r2SCAN+rVV10 gives a zero-bias MIM junction of FE Hf₀.₅Zr₀.₅O₂(001) (Pca2_1) with W(110) on both sides (8 cation planes thick, ordered alloy, bcc W strained to fit the film, abrupt single-domain model, polarization counted from cubic fluorite, with Zr in place of all the outermost cations at its top interface, polarized away from the top interface, at the interface that the polarization points toward) (remark: not checked against measurements) an interfacial separation (outermost film cations to first electrode plane) of 2.55 Å, a buckling of the first electrode layer of 0.34 Å, a net Bader charge on the half of the electrode adjacent to the interface of -0.09 e/nm², an average Bader charge of the film's outermost O atoms of -1.26 e and a max. height of film O above the film's terminating cation layer of 0.90 Å.

optB86b-vdW on r2SCAN geometries predicts that Re impurity in Mo₃Si (trimolybdenum silicide) (space group Pm-3n, cubic) (chemical-potential range limited by precipitation of the pure elements or by vacancies forming spontaneously, without other compounds as competing phases) (remark: not checked against measurements) has a Q_int (equilibrium, Mo-rich, from the most stable site) of 8.03 eV and a Q_int (equilibrium, Si-rich, from the most stable site) of 8.44 eV.

hybrid DFT (HSE06) gives O_N-Si_B in h-boron nitride (at the measured lattice, charge +1, spin 1/2, about Cs symmetry, nucleus: B with 2 N at 1.40 to 1.43 Å and 1 O at 1.47 Å, 2.68 Å from the atom with the most spin, mean of 2 alike) a ¹¹B nuclear quadrupole coupling eQV_zz/h of -3.39 MHz, a nuclear quadrupole coupling asymmetry η of 0.87 and a spin-up minus spin-down electron count in the atom's Voronoi cell of 0.005 electrons.

r2SCAN ΔSCF predicts that an In atom (with a share of the trapped electrons; neighbours O at 2.09, 2.14 and 2.22 Å; nearest metal In at 2.83 Å; 1.82 Å from the defect) at an O vacancy holding one H (charge -1; as H on metal; the missing O was bonded to 2 In and 2 Ga; nearest metals In at 1.8 Å, Ga at 2.0 Å, In at 2.1 Å, Ga at 2.5 Å and Ga at 3.7 Å) in amorphous In-Ga oxide (In:Ga = 1:2) (remark: not checked against measurements; a learned potential made the glass; metals trap two of the electrons, and in HSE06 such forms are almost never as stable as charge +1; without the cell's charged background, about 0.2 eV higher per unit of positive charge) has a XPS chemical shift ΔE_b of the In 3d level relative to its mean in the defect-free film of -0.64 eV.

transition-state theory on RPBE with r2SCAN+rVV10's prefactor predicts that a single Rh adatom at a close-packed step of Ag(100) (remark: the same calculation in r2SCAN+rVV10 missed its lab check on barriers; the adatom is metastable, as it's lower once it enters or rearranges the surface) has a step-edge diffusion hop rate per path along the lower side of the step at 25 °C of 12000 s⁻¹, a step-edge diffusion hop rate per path along the lower side of the step at 100 °C of 620000 s⁻¹, a step-edge diffusion hop rate per path along the lower side of the step at 250 °C of 5.6e+07 s⁻¹ and a step-edge diffusion hop rate per path along the lower side of the step at 400 °C of 6.8e+08 s⁻¹.

B3LYP-D4/C-PCM with no outer waters gives the [Ce(NO₃)(H₂O)₈]3+ cation in aqueous media (tricapped trigonal prismatic, singlet, ligand bound by 1 O; ligand, in any protonation state: nitrate) an O-H bond distance (most positive H) of 0.972 Å, a zero-point vibrational energy of 558.7 kJ mol⁻¹ and a number of atoms coordinated to Ce of 9.

PBEsol ΔSCF on r2SCAN+rVV10 geometries predicts that a surface Hf atom (bonded to 6 O, and to N of the adsorbate; 1.8 Å below the adsorbate-free surface's top heavy atom) beside intact adsorbed MeNH2 on hydroxylated m-HfO₂(-111) slab with 2.3 singly coordinated and 2.3 bridge-bonded OH groups per nm² of surface (surface concentration Γ = 0.76 nm⁻²) (remark: its lab check passed, but had no case like this; its calibration, in a metal, may not carry over; less sure for a transition metal in a compound) has a Hf 4f7/2 core ionization energy (relative to the vacuum level of the surface with no adsorbate, calibrated using one experimental peak) of 21.05 eV.

r2SCAN ΔSCF predicts that Au_Ge in diamond-cubic germanium (space group Fd-3m, cubic) (at the measured lattice, charge -1, atom: Ge with 3 Ge at 2.41 to 2.47 Å and 1 Au at 2.45 Å, 2.5 Å from the defect) (remark: such values missed their lab check; the ground state's spin is unsure; one k-point can split like atoms by about 0.3 eV; less sure, as charge may have moved towards the hole) has a Ge 2p core-electron binding energy shift (ΔCEBE) relative to the pristine lattice of -0.44 eV and a final-state term of the Ge 2p CLS (referenced to the defect-free bulk) of -0.18 eV.

TASK gives C replacing O near the interface of an amorphous SiO₂ layer on amorphous InGaZnO₄ (1.7 Å from interface 1 on the amorphous InGaZnO₄ side) (remark: one site in one model; shallow levels aren't counted; includes a wider rearrangement of the stack; its depth differs with its charge) a stable defect charge at E_F − E_V = 0, with E_V that of a-InGaZnO₄ of 6 e and a charge state of lowest formation energy at the conduction band minimum of amorphous InGaZnO₄ of -2 e.

DD-PBE0 on HSE06 geometries gives Si_As-Zn_Ga in zinc-blende gallium monoarsenide (space group F-43m, cubic) (charge -1, spin 1/2, about C3v symmetry, nucleus: As with 4 Ga at 2.45 to 2.48 Å, 3.95 Å from the atom with the most spin, mean of 3 alike) (remark: the isotropic part lacks core polarization) an A_iso(⁷⁵As) of 29.4 MHz and an axial component T of the As-75 hyperfine tensor (A∥ = a_iso + 2T) of 15.8 MHz.

r2SCAN ΔSCF on HSE06 geometries predicts that an O atom (bonded to 4 Ga at 1.93 to 2.07 Å; 4.6 Å from the defect's centre; 1.6 Å into the β-Ga2O3 from the interface) at an O vacancy (charge +2; 6.0 Å into the β-Ga2O3 from the interface) in a stack of a-Al₂O₃/(-201) β-Ga₂O₃ heterostructure (remark: atoms' shifts narrowly missed their lab check; one small model of the interface; the glass has partly ordered) has a change in the same atom's O 1s binding energy on introducing the defect of 1.04 eV.

r2SCAN+rVV10 predicts that the reaction H2O(g) → OH* + H* (dissociative adsorption; OH goes to the In atom and H to the P atom) at two bonded surface atoms (bare In and bare P) on clean InP(111)A-2×2 (1.80 nm² cell) has a difference in zero-point energy between the transition state and the adsorbed state of -0.16 eV, a change in the transition-state energy on including ZPE, versus separated reactants of -0.08 eV, a zero-point vibrational contribution to ΔE_ads in the pre-reaction state of 0.08 eV and a zero-point correction to ΔE_rxn, from the separated reactants to the product of -0.02 eV.

rev-vdW-DF2 predicts that an ordered monolayer of the amine C4H11N (R-NH2 → RNH2*, R = butyl) on unpassivated (110) face of rutile-structured GeO₂ (packing density 3.74 molecules/nm², 2 per supercell) (remark: this kind of calculation missed its lab check; sensitive to the slab's thickness) has a coating thickness t (highest atom of the surface before coating to highest atom of the monolayer, H ignored) of 4.2 Å.

DFT (r2SCAN) predicts that a Zn atom (bonded to 4 O; 2.40 Å from the defect) at interstitial H (charge +1; as a hydroxyl; nearest metals Ga at 2.3 Å, Zn at 2.4 Å, Zn at 2.4 Å, Ga at 2.7 Å and Ga at 3.0 Å) in amorphous In-Ga-Zn-O (In:Ga:Zn = 1:4:1) (remark: not checked against measurements; a learned potential made the glass; without the cell's charged background, about 0.2 eV higher per unit of positive charge; with the core hole its sign may differ) has an initial-state zinc 1s core-electron binding energy minus its mean value in the film without defects of 0.03 eV and a Zn 1s binding energy shift in the initial-state approximation, relative to the same atom without the defect of -0.20 eV.

rev-vdW-DF2//r2SCAN+rVV10 predicts that the reaction N-H* + SiH2(NEt2)2 → N-SiH2(NEt2)* + HNEt2 (first ligand exchange) on NH₂- and H-passivated Si(100)-2×1 with one of each per dimer, lined up on opposite sides of the dimer row (slab area 1.18 nm² per cell) (remark: not checked against measurements; the by-product is still bonded) has a pre-desorption reaction energy E_rxn (vs. separated reactants) of -0.13 eV and an energy change on desorption of the product molecule (adsorbed → gas) of 0.33 eV.

HSE06//r2SCAN+rVV10 predicts that initially bare 4H-SiC(11-20), after adsorbing 7.5 H per nm² (1.07 nm² cell) (remark: r2SCAN+rVV10 missed its lab check on level shifts) has a VBM of the upper half of the slab vs. vacuum of -5.53 eV and a lowest empty level of the top half of the slab, measured from vacuum of -3.31 eV.

PBEsol on HSE06+D3(BJ) geometries gives an O vacancy (charge 0; 7.6 Å into the amorphous SiO2 from the interface; nearest its centre are Si at 1.4 Å, Si at 1.4 Å and O at 2.3 Å) in a stack of a-SiO₂ on monolayer MoS₂ (remark: atoms' shifts narrowly missed their lab check; one small model of the interface) a change in initial-state O 1s binding energy caused by the defect at one atom 2.7 Å from its centre of -0.07 eV, a change in initial-state Si 2p binding energy caused by the defect at one atom 3.0 Å from its centre of 0.06 eV, an average initial-state O 1s BE shift due to the defect for 2 atoms 3.1 Å from its center of 0.11 eV, a change in initial-state Si 2p binding energy caused by the defect at one atom 3.3 Å from its centre of 0.00 eV, a change in initial-state O 1s binding energy caused by the defect at one atom 3.7 Å from its centre of -0.07 eV and a change in initial-state Si 2p binding energy caused by the defect at one atom 3.8 Å from its centre of 0.02 eV.

HSE06 on r2SCAN+rVV10 geometries gives rock salt ZnO with Li on 4.17% of the cation sites and Sc on 4.17% of the cation sites (stress-free, one quasi-random Zn44Li2Sc2O48 cell) (remark: not checked against measurements) a valence band top measured from that of the wurtzite phase, using anion alignment of -0.02 eV and a LUMO level relative to the wurtzite phase's LUMO, aligned at the anions of 0.31 eV.

r2SCAN-D4//ωB97X-D3(BJ) predicts that the exit-channel complex of the gas-phase ligand exchange MoF₅ + Al(N(CH₃)₂)3 → Mo(N(CH₃)₂)F₄ + Al(N(CH₃)₂)2F (doublet spin state) (remark: not checked against measurements) has an enthalpy relative to the separated reactants at 298 K of -330.9 kJ mol⁻¹.

rev-vdW-DF2//r2SCAN+rVV10 gives the reaction WF6 → WF5* + F* (dissociative adsorption) on clean (111) surface of Al (periodic surface cell, 1.10 nm²) (remark: not checked against measurements) an adsorption energy of the reactant before it reacts (negative values mean binding) of -1.23 eV and a reaction energy from separated reactants to product of -1.48 eV.

LAK on r2SCAN geometries predicts that an O atom (bonded to 1 In, 1 Ga and 1 Zn; 3.26 Å from the defect) at an O vacancy holding one H (charge +1; as H on metal; the missing O was bonded to 1 In, 1 Ga and 1 Zn; nearest metals Ga at 1.8 Å, Zn at 2.3 Å, In at 2.6 Å, Ga at 3.2 Å and Zn at 3.3 Å) in amorphous In-Ga-Zn oxide (In:Ga:Zn = 1:2:1) (remark: such values missed their lab check; a learned potential made the glass) has a ¹⁷O quadrupolar coupling constant C_Q of 4.65 MHz.

LDA on r2SCAN+rVV10 geometries predicts that an isolated slab of 8 cation layers cleaved from bulk Fm-3m fluorite CeO₂ parallel to (110) (adsorbate density 2 HCl/42 Å² on each face) (remark: not checked against measurements; sensitive to the arrangement of H) has an absolute electrostatic potential energy difference between the vacuum regions on either side of the slab of 0.20 eV.

DFT (r2SCAN) gives Ce-doped Zn₂SnO₄ (P₄₁₂₂) with 3.12% of the Zn sites substituted (7.7×10²⁰ cm⁻³) (periodically repeated neutral dopants, site with 4 O neighbors, r2SCAN lattice constants of the pristine host, no SOC) (remark: not checked against measurements; the relaxation didn't fully converge) a Fermi energy above the conduction band edge for jellium doping of the pure host to the same electron density of 0.969 eV.

r2SCAN with semicore states predicts that an O atom (bonded to 1 In, 1 Ga and 1 Zn at 1.83 to 2.16 Å) in amorphous In-Ga-Zn oxide (In:Ga:Zn = 2:1:2) (defect-free, quenched sample 6) (remark: such values missed their lab check; a learned potential made the glass) has a ¹⁷O quadrupolar coupling constant C_Q of 4.94 MHz.